First-principles data

crystal, system, theory, remark, ratio of free-electron concentration to dopant concentration
tantalum-doped SnO₂ (space group P42/mnm) with 4.17% of the tin substituted (1.1×10²¹ dopant atoms/cm³), "periodic array of neutral dopants, at the undoped r2SCAN lattice, no spin-orbit coupling", TASK on r2SCAN geometries, not checked against measurements, 1
ZnO (P63mc) with Si on 6.25% of the Zn sites (2.6×10²¹ cm⁻³), "periodic array of neutral dopants, at the undoped r2SCAN lattice, no spin-orbit coupling", TASK on r2SCAN geometries, not checked against measurements, 2